Compound & Space group & Theory & Electronic density of states near the Fermi level (within about 0.4 eV) [states/eV per atom] \\
\hline
NiCdTe$_{2}$ & Cm & DFT-PBE & 0.818 \\